DFT results

HSE06@PBE run on PbSnSSe (112̄0) (R3m), 6.4 Å film finished: E_vac − E_VBM = 4.68 eV
DFT-PBE run on HInO2 (Pmn21), P substituting for O (4-fold site), 1 in 16 finished: substitution energy = 5.47 eV